Computed values

| crystal | space group | system | theory | remark | surface energy [J/m2] |
|---|---|---|---|---|---|
| Ga2AlNAs2 | I-4m2 | (100) surface, 7.6 Å thick layer | r2SCAN | doubtful: it includes the strain energy of another functional's geometry | 0.65 |
| TaNbAsP | Pc | (010) surface, 4.8 Å thick layer | PET-MAD-S 1.6 (machine-learned potential) | - | 1.82 |
| HfPtGe2 | Pmn21 | (100) surface, 3.9 Å thick layer | PBE | - | 1.14 |
| CrFe2 | P-3m1 | (10-10) surface, 6.9 Å thick layer | PET-OMat-S (machine-learned potential) | - | 2.88 |
| PbCdSeTe | R3m | (11-20) surface, 6.5 Å thick layer | PBE | - | 0.17 |
| TlVC2 | R3m | (11-20) surface, 7.0 Å film | PBEsol | doubtful: it includes the strain energy of another functional's geometry | -0.23 |
| AlBN2 | P3m1 | (11-20) surface, 4.3 Å thick layer | LAK | doubtful: it includes the strain energy of another functional's geometry | 1.54 |
| HfTiGe2Si2 | F222 | (110) surface, 8.6 Å film | LDA | doubtful: it includes the strain energy of another functional's geometry | 2.29 |